We ran r2SCAN meta-GGA on orthorhombic Nb3Rh3Pt2 (Pmmm, #47) and found that its average QTAIM atomic volume of Nb is 12.8 Å^3, its average QTAIM atomic volume of Rh is 15.7 Å^3 and its average QTAIM atomic volume of Pt is 18.6 Å^3. When monoclinic NaMgCuH4 (P21/m, #11) is calculated with r2SCAN meta-GGA, the average QTAIM atomic volume of Na is 9.9 Å^3, the average QTAIM atomic volume of Mg is 5.9 Å^3, the average QTAIM atomic volume of Cu is 16.3 Å^3 and the average QTAIM atomic volume of H is 10.8 Å^3. We ran r2SCAN+rVV10 on monoclinic ordered Rb1.5K0.5CuSb (Pm, #6) and found that its average QTAIM atomic volume of Rb is 30.9 Å^3, its average QTAIM atomic volume of K is 24.7 Å^3, its average QTAIM atomic volume of Cu is 27.3 Å^3 and its average QTAIM atomic volume of Sb is 51.1 Å^3. We ran r2SCAN meta-GGA on tetragonal BaAg2F4 (I41/a, #88) and found that its average QTAIM atomic volume of Ag is 20.9 Å^3, its average QTAIM atomic volume of Ba is 23.1 Å^3 and its average QTAIM atomic volume of F is 14.5 Å^3. We ran r2SCAN meta-GGA on orthorhombic Cr5Rh6Pd (Immm, #71) and found that its average QTAIM atomic volume of Cr is 10.3 Å^3, its average QTAIM atomic volume of Rh is 16.3 Å^3 and its average QTAIM atomic volume of Pd is 15.1 Å^3. We ran r2SCAN meta-GGA on orthorhombic LaY14In (Amm2, #38) and found that its average QTAIM atomic volume of La is 36.6 Å^3, its average QTAIM atomic volume of Y is 31.6 Å^3 and its average QTAIM atomic volume of In is 45.6 Å^3. We ran r2SCAN meta-GGA on hexagonal Zr3NiRh2Zn3 (P-62m, #189) and found that its average QTAIM atomic volume of Zr is 14.0 Å^3, its average QTAIM atomic volume of Ni is 15.5 Å^3, its average QTAIM atomic volume of Rh is 21.9 Å^3 and its average QTAIM atomic volume of Zn is 15.2 Å^3. When orthorhombic CH10AlFN2O6P2 (Cmcm, #63) is calculated with r2SCAN+rVV10, the average QTAIM atomic volume of F is 13.5 Å^3. When triclinic Cs2ZnP2Se6 (P-1, #2) is calculated with r2SCAN+rVV10, the average QTAIM atomic volume of Cs is 37.9 Å^3, the average QTAIM atomic volume of Zn is 14.1 Å^3, the average QTAIM atomic volume of P is 14.7 Å^3 and the average QTAIM atomic volume of Se is 35.4 Å^3. When monoclinic CaIrF5 (C2/c, #15) is calculated with r2SCAN meta-GGA, the average QTAIM atomic volume of Ca is 11.6 Å^3, the average QTAIM atomic volume of Ir is 14.8 Å^3 and the average QTAIM atomic volume of F is 15.5 Å^3. We ran r2SCAN meta-GGA on monoclinic ZnSc4Se2S (P2/m, #10) and found that its average QTAIM atomic volume of Zn is 27.7 Å^3, its average QTAIM atomic volume of Sc is 11.6 Å^3, its average QTAIM atomic volume of Se is 28.9 Å^3 and its average QTAIM atomic volume of S is 26.0 Å^3. When tetragonal MnNi5Si (P4/mmm, #123) is calculated with r2SCAN meta-GGA, the average QTAIM atomic volume of Mn is 10.3 Å^3, the average QTAIM atomic volume of Ni is 12.1 Å^3 and the average QTAIM atomic volume of Si is 10.3 Å^3. We ran r2SCAN meta-GGA on monoclinic NaLiNpS3 (P21/m, #11) and found that its average QTAIM atomic volume of Na is 9.2 Å^3, its average QTAIM atomic volume of Li is 4.1 Å^3, its average QTAIM atomic volume of Np is 19.2 Å^3 and its average QTAIM atomic volume of S is 32.9 Å^3. We ran r2SCAN+rVV10 on orthorhombic AuGaTe2 (Pna21, #33) and found that its average QTAIM atomic volume of Au is 28.8 Å^3, its average QTAIM atomic volume of Ga is 18.3 Å^3 and its average QTAIM atomic volume of Te is 35.4 Å^3. We ran r2SCAN meta-GGA on RbC3O3N7 (Pca21) and found that its average QTAIM atomic volume of Rb is 26.9 Å^3, its average QTAIM atomic volume of C is 7.2 Å^3, its average QTAIM atomic volume of O is 14.9 Å^3 and its average QTAIM atomic volume of N is 13.7 Å^3. When tetragonal BaSn2BrF5 (P4/nmm, #129) is calculated with r2SCAN meta-GGA, the average QTAIM atomic volume of Ba is 22.3 Å^3, the average QTAIM atomic volume of Sn is 20.4 Å^3, the average QTAIM atomic volume of Br is 34.9 Å^3 and the average QTAIM atomic volume of F is 13.3 Å^3. We ran r2SCAN meta-GGA on hexagonal SrCu6Si4 (P-6m2, #187) and found that its average QTAIM atomic volume of Sr is 16.7 Å^3, its average QTAIM atomic volume of Cu is 13.1 Å^3 and its average QTAIM atomic volume of Si is 15.6 Å^3. When Ba2CaPt9 (R-3m) is calculated with r2SCAN meta-GGA, the average QTAIM atomic volume of Ba is 21.4 Å^3, the average QTAIM atomic volume of Ca is 13.7 Å^3 and the average QTAIM atomic volume of Pt is 20.1 Å^3. We ran r2SCAN meta-GGA on orthorhombic Pd6ZnAl5 (Immm, #71) and found that its average QTAIM atomic volume of Pd is 20.9 Å^3, its average QTAIM atomic volume of Zn is 11.4 Å^3 and its average QTAIM atomic volume of Al is 6.6 Å^3. When cubic TiFeCuGa (F-43m, #216) is calculated with r2SCAN meta-GGA, the average QTAIM atomic volume of Ti is 10.0 Å^3, the average QTAIM atomic volume of Fe is 14.2 Å^3, the average QTAIM atomic volume of Cu is 13.8 Å^3 and the average QTAIM atomic volume of Ga is 14.5 Å^3. We ran r2SCAN meta-GGA on tetragonal Ca4AlSn3 (I4/mcm, #140) and found that its average QTAIM atomic volume of Ca is 15.9 Å^3, its average QTAIM atomic volume of Al is 20.0 Å^3 and its average QTAIM atomic volume of Sn is 46.1 Å^3. We ran r2SCAN+rVV10 on rhombohedral KTlAl2I8 (R-3, #148) and found that its average QTAIM atomic volume of K is 27.8 Å^3, its average QTAIM atomic volume of Tl is 34.4 Å^3, its average QTAIM atomic volume of Al is 6.7 Å^3 and its average QTAIM atomic volume of I is 54.3 Å^3. When hexagonal LaHg2 (P6/mmm, #191) is calculated with r2SCAN meta-GGA, the average QTAIM atomic volume of La is 23.7 Å^3 and the average QTAIM atomic volume of Hg is 27.9 Å^3. We ran r2SCAN+rVV10 on triclinic C13H12Br2N2Zn (P-1, #2) and found that its average QTAIM atomic volume of N is 13.7 Å^3, its average QTAIM atomic volume of H is 6.5 Å^3, its average QTAIM atomic volume of Zn is 12.8 Å^3, its average QTAIM atomic volume of C is 10.3 Å^3 and its average QTAIM atomic volume of Br is 41.3 Å^3. When ScPSe2S2 (P-1) is calculated with r2SCAN+rVV10, the average QTAIM atomic volume of Sc is 10.8 Å^3, the average QTAIM atomic volume of P is 12.0 Å^3, the average QTAIM atomic volume of Se is 29.8 Å^3 and the average QTAIM atomic volume of S is 30.0 Å^3. We ran r2SCAN meta-GGA on monoclinic Sr3Mg7In4 (C2/m, #12) and found that its average QTAIM atomic volume of Sr is 22.1 Å^3, its average QTAIM atomic volume of Mg is 14.0 Å^3 and its average QTAIM atomic volume of In is 56.3 Å^3. When orthorhombic Sc2CuSi (Amm2, #38) is calculated with r2SCAN meta-GGA, the average QTAIM atomic volume of Sc is 12.0 Å^3, the average QTAIM atomic volume of Cu is 23.1 Å^3 and the average QTAIM atomic volume of Si is 26.0 Å^3. We ran r2SCAN meta-GGA on rhombohedral Mg4RhPt2Au (R-3m, #166) and found that its average QTAIM atomic volume of Mg is 5.2 Å^3, its average QTAIM atomic volume of Rh is 23.6 Å^3, its average QTAIM atomic volume of Pt is 27.6 Å^3 and its average QTAIM atomic volume of Au is 25.8 Å^3. We ran r2SCAN+U on cubic K2MnVF6 (Fm-3m, #225) and found that its average QTAIM atomic volume of K is 18.8 Å^3, its average QTAIM atomic volume of Mn is 9.5 Å^3, its average QTAIM atomic volume of V is 9.9 Å^3 and its average QTAIM atomic volume of F is 14.5 Å^3. When tetragonal BaLaFe2O6 (P4/mmm, #123) is calculated with r2SCAN+U, the average QTAIM atomic volume of Ba is 20.5 Å^3, the average QTAIM atomic volume of La is 17.2 Å^3, the average QTAIM atomic volume of Fe is 7.0 Å^3 and the average QTAIM atomic volume of O is 11.7 Å^3. When SrNi4Bi12 (Im-3) is calculated with r2SCAN+rVV10, the average QTAIM atomic volume of Sr is 20.4 Å^3, the average QTAIM atomic volume of Ni is 15.0 Å^3 and the average QTAIM atomic volume of Bi is 30.5 Å^3. We ran r2SCAN+rVV10 on rhombohedral SrGa2Br6 (R3, #146) and found that its average QTAIM atomic volume of Sr is 20.3 Å^3, its average QTAIM atomic volume of Ga is 15.9 Å^3 and its average QTAIM atomic volume of Br is 40.7 Å^3.